{"compound": "Ca2Y3Se6", "space_group": "C2/m", "method": "r²SCAN+rVV10", "interband part of Im ε(ω) at a photon energy of 0.5 eV": 0.16, "interband part of Im ε(ω) at a photon energy of 0.75 eV": 0.05, "interband part of Im ε(ω) at a photon energy of 1 eV": 0.02, "interband part of Im ε(ω) at a photon energy of 1.25 eV": 0.02, "interband part of Im ε(ω) at a photon energy of 1.5 eV": 0.07, "interband part of Im ε(ω) at a photon energy of 2 eV": 0.20}